Computed values

Compound; Case; Theory; Remark; Result
Si–Cl bond scission by HF₂⁻(aq) in the Si(SiH₃)₃–Cl cluster representing a halogen-etched Si surface; no further explicit solvent waters, etchant at 1 M, associative pathway; r2SCAN-D4/SMD//B3LYP-D4; "this method missed its lab check; rough, as its top isn't a saddle; with so few waters the barrier may be far off"; "Gibbs energy barrier at 25 °C (largest rise from the reactants or any minimum reached first) 24.4 kJ/mol; log10 of the Eyring rate per bond in s⁻¹ (25 °C, 1 mol/L of etchant) 8.5"
reaction of F⁻ with the Si(SiH₃)₃–Br cluster model of halogen-etched Si that breaks the Si–Br bond in water; plus 2 explicit H2O, etchant conc. 1 M, proceeding associatively; ωB97M-V/C-PCM//B3LYP-D4; "this method missed its lab check; rough, as its top isn't a saddle"; "Gibbs energy barrier at 25 °C (largest rise from the reactants or any minimum reached first) 29.2 kJ/mol; log10 of the Eyring rate per bond in s⁻¹ (25 °C, 1 mol/L of etchant) 7.7"
Si–N bond cleavage in Si(CH₂SiH₃)(OH)₂-NHSiH₃ (SiCN cluster model) by HF with HCl in aqueous solution; associative mechanism, 3 additional explicit waters, preformed etchant complex at 1 mol/L; ωB97M-V/SMD//B3LYP-D4; "this method missed its lab check; ωB97M-V's Si-N barriers are far below those from measured etch rates"; "Gibbs energy barrier at 25 °C (largest rise from the reactants or any minimum reached first) 22.6 kJ/mol; log10 of the Eyring rate per bond in s⁻¹ (25 °C, 1 mol/L of preassociated etchant) 8.8"
the aqueous cleavage of the Si-C bond of SiF3-CH=CH2 (a cluster model of a low-k film, as made or after a plasma) by OH⁻; 3 further explicit waters, etchant at 1 mol/L, associative path; ωB97M-V/SMD//B3LYP-D4; this method missed its lab check; "Gibbs energy barrier at 25 °C (largest rise from the reactants or any minimum reached first) 130.0 kJ/mol; log10 of the Eyring rate per bond in s⁻¹ (25 °C, 1 mol/L of etchant) -10.0; log10 of the second-order Eyring rate constant per bond in L mol⁻¹ s⁻¹ (25 °C, dilute limit) 0.8"
aqueous cleavage of the Si-O bond of Si(OH)2-O in the ring Si(OH)2O(SiH2O)2 (a cluster model of strained SiO2) by two HF; associative mechanism, 3 additional explicit waters, preformed etchant complex at 1 mol/L; ωB97M-V/C-PCM//B3LYP-D4; this method missed its lab check; "Gibbs energy barrier at 25 °C (largest rise from the reactants or any minimum reached first) 65.6 kJ/mol; log10 of the Eyring rate per bond in s⁻¹ (25 °C, 1 mol/L of preassociated etchant) 1.3"
breaking of the Si-N bond by HF₂⁻(aq) in SiN_x modeled as the cluster Si(NH₂)₃-NH₂; plus 4 explicit H2O, etchant conc. 1 M, proceeding associatively; LC-ωPBE-D3(BJ)/SMD//B3LYP-D4; "this method missed its lab check; ωB97M-V's Si-N barriers are far below those from measured etch rates"; "Gibbs energy barrier at 25 °C (largest rise from the reactants or any minimum reached first) 31.0 kJ/mol; log10 of the Eyring rate per bond in s⁻¹ (25 °C, 1 mol/L of etchant) 7.4"
neutral Si–O bond hydrolysis in Si(OH)₂F–OSi(OH)₃ (SiO₂ cluster model) in water; alternative associative route rather than the lowest found, in neat water with 2 additional explicit waters; PBE0-D3(BJ)/SMD//B3LYP-D4; this method missed its lab check; Gibbs energy barrier at 25 °C (largest rise from the reactants or any minimum reached first) 59.1 kJ/mol
the aqueous cleavage of the Si-O bond of Si(OH)3-OC2H5 (a cluster model of deposited SiO2) by water (helped by H3PO4); 3 further explicit waters, etchant at 1 mol/L, associative path; r2SCAN-D4/SMD//B3LYP-D4; this method missed its lab check; "Gibbs energy barrier at 25 °C (largest rise from the reactants or any minimum reached first) 60.7 kJ/mol; log10 of the Eyring rate per bond in s⁻¹ (25 °C, 1 mol/L of etchant) 2.2"
the aqueous cleavage of the Si-O bond of Si(OH)3-OTi(OH)3 (a cluster model of a silicate of Ti) by acid hydrolysis with H3O⁺; 3 further explicit waters, etchant at 1 mol/L, an alternative to the lowest path found, associative path; ωB97M-V/SMD//B3LYP-D4; "this method missed its lab check; the metal has fewer neighbors than in many solids, so may react far more easily than its film; the metal may hold too few waters; forms with a further bridge, which can be much lower, were left out"; Gibbs energy barrier at 25 °C (largest rise from the reactants or any minimum reached first) 59.2 kJ/mol
Si–Ge bond oxidation by peracetic acid in water (SiF₃–Ge(GeH₃)₃ cluster model of SiGe); with 3 more explicit water molecules and 1 mol dm⁻³ etchant, oxidation in more than one step, not the most favourable route found; ωB97M-V/C-PCM//B3LYP-D4; "this method missed its lab check; ωB97M-V's barriers for Ge and SiGe are far above those from measured etch rates"; Gibbs energy barrier at 25 °C (largest rise from the reactants or any minimum reached first) 65.9 kJ/mol
the aqueous cleavage of the Si-H bond of SiH(GeH3)2-H (a cluster model of SiGe) by F⁻ with NH4⁺; 3 further explicit waters, etchant at 1 mol/L, its parts already together, associative path; LC-ωPBE-D3(BJ)/SMD//B3LYP-D4; this method missed its lab check; "Gibbs energy barrier at 25 °C (largest rise from the reactants or any minimum reached first) 103.4 kJ/mol; log10 of the Eyring rate per bond in s⁻¹ (25 °C, 1 mol/L of preassociated etchant) -5.3"
Si–N bond-breaking reaction in the etching of SiCN by aqueous HF₂⁻ with NH₄⁺, modeled by the Si(CH₃)(NH₂)₂-NHSiH₃ cluster; with 3 extra waters treated explicitly, 1 mol L⁻¹ preassembled etchant, via an associative path other than the lowest path identified; PBE0-D3(BJ)/SMD//B3LYP-D4; "this method missed its lab check; ωB97M-V's Si-N barriers are far below those from measured etch rates"; Gibbs energy barrier at 25 °C (largest rise from the reactants or any minimum reached first) 44.1 kJ/mol
the aqueous cleavage of the Ge-N bond of GeF3-NHGe(OH)3 (a cluster model of the oxidised surface of a nitride of Ge) by HF; 3 further explicit waters, etchant at 1 mol/L, associative path; ωB97M-V/SMD//B3LYP-D4; this method missed its lab check; "Gibbs energy barrier at 25 °C (largest rise from the reactants or any minimum reached first, even off the path) 57.0 kJ/mol; log10 of the Eyring rate per bond in s⁻¹ (25 °C, 1 mol/L of etchant) 2.8"
Y–O bond cleavage in YF₂(H₂O)-OY(OH)₂(H₂O) (a cluster model of Y₂O₃) by H₂O₂ in aqueous solution with the reagent's O–O bond left intact; alternative path (not the lowest found) with the incoming ligand adding to the metal first, 3 extra explicit waters, 1 M etchant; PBE0-D3(BJ)/SMD//B3LYP-D4; "this method missed its lab check; the metal has fewer neighbors than in many solids, so may react far more easily than its film; the metal may hold too few waters; ωB97M-V's barriers on metals are below measured ones; forms with a further bridge, which can be much lower, were left out"; Gibbs energy barrier at 25 °C (largest rise from the reactants or any minimum reached first) 37.3 kJ/mol
aqueous-phase scission of the Si-O linkage by F⁻ in the Si(CH₃)(OH)₂-OSiH₃ cluster representing a low-κ organosilicate dielectric; plus 4 explicit H2O, etchant conc. 1 M, proceeding associatively; r2SCAN-D4/SMD//B3LYP-D4; this method missed its lab check; "Gibbs energy barrier at 25 °C (largest rise from the reactants or any minimum reached first) 53.8 kJ/mol; log10 of the Eyring rate per bond in s⁻¹ (25 °C, 1 mol/L of etchant) 3.4"